First-principles data

PET-OMat-S (machine-learned potential) run on Mn2CoZnC (P4/mmm) finished: G_VRH = 78.63 GPa, isotropic Young's modulus in the Voigt–Reuss–Hill (VRH) scheme = 199.3 GPa, stiffness matrix element C11 = 280.9 GPa, stiffness matrix element C12 = 34.91 GPa, stiffness matrix element C13 = 79.47 GPa, stiffness matrix element C33 = 354.5 GPa
LDA run on PdTe2 (Pa-3) finished: G_VRH = 31.68 GPa, isotropic Young's modulus in the Voigt–Reuss–Hill (VRH) scheme = 85.81 GPa, stiffness matrix element C11 = 141.4 GPa, stiffness matrix element C12 = 76.55 GPa, stiffness matrix element C44 = 31.20 GPa, Poisson's ratio νH in the Hill approximation = 0.354
PET-OMat-S (machine-learned potential) run on H4MnBi3NS6 (R3) finished: G_VRH = 10.17 GPa, isotropic Young's modulus in the Voigt–Reuss–Hill (VRH) scheme = 26.79 GPa, stiffness matrix element C11 = 32.42 GPa, stiffness matrix element C12 = 22.46 GPa, stiffness matrix element C13 = 14.81 GPa, stiffness matrix element C33 = 51.02 GPa
PET-OMat-S (machine-learned potential) run on ScRhH6 (R-3m) finished: G_VRH = 41.47 GPa, isotropic Young's modulus in the Voigt–Reuss–Hill (VRH) scheme = 106.2 GPa, stiffness matrix element C11 = 189.0 GPa, stiffness matrix element C12 = 36.70 GPa, stiffness matrix element C13 = 21.56 GPa, stiffness matrix element C33 = 186.1 GPa
MACE-MPA-0 (machine-learned potential) run on IrNi5CuAu (Immm) finished: G_VRH = 85.91 GPa, isotropic Young's modulus in the Voigt–Reuss–Hill (VRH) scheme = 225.4 GPa, Poisson's ratio νH in the Hill approximation = 0.312, aggregate compressional wave velocity VP = 5.024 km s⁻¹, vt (polycrystal) = 2.627 km s⁻¹, Debye temperature derived from elastic moduli = 377.6 K
GGA-PBEsol run on Fe9Co2Pt (P4/mmm) finished: G_VRH = 96.04 GPa, isotropic Young's modulus in the Voigt–Reuss–Hill (VRH) scheme = 250.5 GPa, stiffness matrix element C11 = 352.8 GPa, stiffness matrix element C12 = 95.41 GPa, stiffness matrix element C13 = 182.2 GPa, stiffness matrix element C33 = 296.6 GPa
PET-OMAD-S (machine-learned potential) run on Mg5Cd (Amm2) finished: G_VRH = 18.92 GPa, isotropic Young's modulus in the Voigt–Reuss–Hill (VRH) scheme = 48.80 GPa, Poisson's ratio νH in the Hill approximation = 0.290, aggregate compressional wave velocity VP = 4.629 km s⁻¹, vt (polycrystal) = 2.517 km s⁻¹, Debye temperature derived from elastic moduli = 299.8 K
SevenNet-l3i5 (machine-learned potential) run on RbKAgP (P21/m) finished: G_VRH = 6.90 GPa, isotropic Young's modulus in the Voigt–Reuss–Hill (VRH) scheme = 18.13 GPa, Poisson's ratio νH in the Hill approximation = 0.315, aggregate compressional wave velocity VP = 2.698 km s⁻¹, vt (polycrystal) = 1.402 km s⁻¹, Debye temperature derived from elastic moduli = 148.4 K
MACE-MPA-0 (machine-learned potential) run on CsGeSbI6 (P312) finished: G_VRH = 2.98 GPa, isotropic Young's modulus in the Voigt–Reuss–Hill (VRH) scheme = 8.01 GPa, stiffness matrix element C11 = 14.26 GPa, stiffness matrix element C12 = 7.68 GPa, stiffness matrix element C13 = 5.94 GPa, stiffness matrix element C33 = 10.13 GPa
MACE-MPA-0 (machine-learned potential) run on GdLa3O (P4/mmm) finished: G_VRH = 27.40 GPa, isotropic Young's modulus in the Voigt–Reuss–Hill (VRH) scheme = 69.47 GPa, Poisson's ratio νH in the Hill approximation = 0.268, aggregate compressional wave velocity VP = 3.495 km s⁻¹, vt (polycrystal) = 1.969 km s⁻¹, Debye temperature derived from elastic moduli = 215.5 K
PET-OMat-S (machine-learned potential) run on TiWCo3 (Cc) finished: G_VRH = 60.12 GPa, isotropic Young's modulus in the Voigt–Reuss–Hill (VRH) scheme = 165.1 GPa, Poisson's ratio νH in the Hill approximation = 0.373, aggregate compressional wave velocity VP = 5.269 km s⁻¹, vt (polycrystal) = 2.371 km s⁻¹, Debye temperature derived from elastic moduli = 341.4 K
SevenNet-l3i5 (machine-learned potential) run on Al5GaP5As (Pmm2) finished: G_VRH = 39.73 GPa, isotropic Young's modulus in the Voigt–Reuss–Hill (VRH) scheme = 102.6 GPa, Poisson's ratio νH in the Hill approximation = 0.291, Vickers hardness (empirical model) = 5.999 GPa, aggregate compressional wave velocity VP = 6.892 km s⁻¹, vt (polycrystal) = 3.742 km s⁻¹
PET-OMat-S (machine-learned potential) run on PtAuBi2 (P-3m1) finished: G_VRH = 21.43 GPa, isotropic Young's modulus in the Voigt–Reuss–Hill (VRH) scheme = 59.05 GPa, stiffness matrix element C11 = 107.3 GPa, stiffness matrix element C12 = 70.83 GPa, stiffness matrix element C13 = 58.42 GPa, stiffness matrix element C33 = 134.2 GPa
EAM (force field) run on Mo4Al3 (Fmmm) (remark: doubtful: it relaxed to a cell whose proportions differ from the given one's by over 8%) finished: G_VRH = 43.54 GPa, isotropic Young's modulus in the Voigt–Reuss–Hill (VRH) scheme = 115.0 GPa, Poisson's ratio νH in the Hill approximation = 0.320, aggregate compressional wave velocity VP = 4.989 km s⁻¹, vt (polycrystal) = 2.566 km s⁻¹, Debye temperature derived from elastic moduli = 334.9 K
AM05 run on chalcopyrite CuAlSe2 finished: G_VRH = 27.23 GPa, isotropic Young's modulus in the Voigt–Reuss–Hill (VRH) scheme = 72.69 GPa, stiffness matrix element C11 = 95.85 GPa, stiffness matrix element C12 = 60.96 GPa, stiffness matrix element C13 = 61.95 GPa
MACE-MPA-0 (machine-learned potential) run on CsHgCl3 (Pm-3m), on the lattice of CsPbCl3 finished: G_VRH = 3.61 GPa, isotropic Young's modulus in the Voigt–Reuss–Hill (VRH) scheme = 9.62 GPa, stiffness matrix element C11 = 10.54 GPa, stiffness matrix element C12 = 9.18 GPa, Poisson's ratio νH in the Hill approximation = 0.334, aggregate compressional wave velocity VP = 1.940 km s⁻¹
MACE-MPA-0 (machine-learned potential) run on La4Y4SnGe3N2 (Amm2) finished: G_VRH = 40.04 GPa, isotropic Young's modulus in the Voigt–Reuss–Hill (VRH) scheme = 99.10 GPa, Poisson's ratio νH in the Hill approximation = 0.237, aggregate compressional wave velocity VP = 4.445 km s⁻¹, vt (polycrystal) = 2.608 km s⁻¹, Debye temperature derived from elastic moduli = 291.7 K
SevenNet-l3i5 (machine-learned potential) run on Cr6AlP (Pm-3) finished: G_VRH = 69.95 GPa, isotropic Young's modulus in the Voigt–Reuss–Hill (VRH) scheme = 193.4 GPa, stiffness matrix element C11 = 378.4 GPa, stiffness matrix element C12 = 221.3 GPa, stiffness matrix element C44 = 64.76 GPa, Poisson's ratio νH in the Hill approximation = 0.382
GGA-PBEsol run on NaMg2AlSe4 (I-42m) finished: G_VRH = 11.37 GPa, isotropic Young's modulus in the Voigt–Reuss–Hill (VRH) scheme = 31.07 GPa, stiffness matrix element C11 = 66.04 GPa, stiffness matrix element C12 = 35.09 GPa, stiffness matrix element C13 = 37.38 GPa
MACE-MPA-0 (machine-learned potential) run on Li2RuO3 (Immm) finished: G_VRH = 54.13 GPa, isotropic Young's modulus in the Voigt–Reuss–Hill (VRH) scheme = 140.4 GPa, Poisson's ratio νH in the Hill approximation = 0.297, aggregate compressional wave velocity VP = 6.155 km s⁻¹, vt (polycrystal) = 3.308 km s⁻¹, Debye temperature derived from elastic moduli = 526.4 K
PET-OMat-S (machine-learned potential) run on CsNa2AsSe4 (I-42m) finished: G_VRH = 7.35 GPa, isotropic Young's modulus in the Voigt–Reuss–Hill (VRH) scheme = 19.26 GPa, stiffness matrix element C11 = 34.59 GPa, stiffness matrix element C12 = 15.76 GPa, stiffness matrix element C13 = 10.32 GPa, stiffness matrix element C33 = 19.03 GPa
PET-OMat-S (machine-learned potential) run on TiRhCoIn (I-4m2) finished: G_VRH = 52.92 GPa, isotropic Young's modulus in the Voigt–Reuss–Hill (VRH) scheme = 143.1 GPa, Poisson's ratio νH in the Hill approximation = 0.352, aggregate compressional wave velocity VP = 5.098 km s⁻¹, vt (polycrystal) = 2.436 km s⁻¹, Debye temperature derived from elastic moduli = 329.9 K
MACE-MPA-0 (machine-learned potential) run on Ag2CaSiSSe3 (Cm) finished: G_VRH = 7.81 GPa, isotropic Young's modulus in the Voigt–Reuss–Hill (VRH) scheme = 21.73 GPa, Poisson's ratio νH in the Hill approximation = 0.392, aggregate compressional wave velocity VP = 3.151 km s⁻¹, vt (polycrystal) = 1.329 km s⁻¹, Debye temperature derived from elastic moduli = 151.1 K
SevenNet-0 (machine-learned potential) run on LiSr2AgP2 (P-6m2), lattice fixed to that of LiBa2AgP2 finished: G_VRH = 12.94 GPa, isotropic Young's modulus in the Voigt–Reuss–Hill (VRH) scheme = 33.37 GPa, stiffness matrix element C11 = 62.57 GPa, stiffness matrix element C12 = 35.45 GPa, stiffness matrix element C13 = 10.05 GPa, stiffness matrix element C33 = 30.03 GPa